First-principles data

r2SCAN+U gives Y2Mn2O5 (C2/m) a volumetric mass density of 4.96 g/cm^3 and a decomposition energy (negative if stable) of 97 meV/atom.
r2SCAN+rVV10 predicts that MoBr2Cl (Cmc2_1) has a volumetric mass density of 4.76 g/cm^3, a decomposition energy (negative if stable) of 5 meV/atom and an E_coh of 3.50 eV atom⁻¹.
DFT-r2SCAN gives CuDy2RbSe4 (Cmcm) a volumetric mass density of 6.25 g/cm^3 and a decomposition energy (negative if stable) of -21 meV/atom.
r2SCAN+U predicts that CrLi4Cl6F (F-43m) has a volumetric mass density of 2.04 g/cm^3 and a decomposition energy (negative if stable) of 46 meV/atom.
DFT-r2SCAN predicts that BiMgF7 (Imma) has a volumetric mass density of 4.13 g/cm^3 and an E_coh of 3.71 eV atom⁻¹.
r2SCAN+rVV10 predicts that InS (R-3m) has a volumetric mass density of 5.22 g/cm^3 and an E_coh of 3.47 eV atom⁻¹. As measured, InS (Pnnm) has a density of 5.18 g/cm³.
r2SCAN+U gives MnAgF3 (R-3) a volumetric mass density of 4.97 g/cm^3 and a decomposition energy (negative if stable) of 56 meV/atom.
DFT-r2SCAN predicts that GaZnMn3 (I4mm) has a volumetric mass density of 7.01 g/cm^3, a decomposition energy (negative if stable) of 30 meV/atom, an E_coh of 2.92 eV atom⁻¹ and a DOS at the Fermi level of 0.35 per eV per atom.
r2SCAN+U predicts that MnNa2Cl4 (Pbam) has a volumetric mass density of 2.55 g/cm^3 and a decomposition energy (negative if stable) of 6 meV/atom. In the lab, it shows a density of 2.53 g/cm³ (Sr2PbO4 type, single crystal, flotation in toluene).
r2SCAN+rVV10 gives AgCsF6 (R-3) a volumetric mass density of 4.45 g/cm^3, a decomposition energy (negative if stable) of -39 meV/atom and an E_coh of 2.72 eV atom⁻¹.
DFT-r2SCAN gives Li5AlS4 (Pmmn) a volumetric mass density of 1.76 g/cm^3, a decomposition energy (negative if stable) of -4 meV/atom and an E_coh of 3.83 eV atom⁻¹.
DFT-r2SCAN predicts that Ca3SrN (R3m) has a volumetric mass density of 2.30 g/cm^3, a decomposition energy (negative if stable) of 88 meV/atom, an E_coh of 3.02 eV atom⁻¹ and a DOS at the Fermi level of 0.60 per eV per atom.
DFT-r2SCAN predicts that Li4Mn2(CN2)N2 (I4/mmm) has a volumetric mass density of 2.91 g/cm^3, a decomposition energy (negative if stable) of 34 meV/atom and an E_coh of 4.23 eV atom⁻¹.
DFT-r2SCAN predicts that HgAgNa2 (F-43m) has a volumetric mass density of 6.68 g/cm^3, a decomposition energy (negative if stable) of 57 meV/atom, an E_coh of 1.49 eV atom⁻¹ and a DOS at the Fermi level of 0.37 per eV per atom.
DFT-r2SCAN predicts that HfBeF6 (Fm-3m) has a volumetric mass density of 4.78 g/cm^3, a decomposition energy (negative if stable) of 125 meV/atom and an E_coh of 5.66 eV atom⁻¹.
DFT-r2SCAN predicts that V2CrO5 (Cc) has a volumetric mass density of 4.83 g/cm^3, a decomposition energy (negative if stable) of 8 meV/atom, an E_coh of 5.97 eV atom⁻¹ and a DOS at the Fermi level of 0.17 per eV per atom.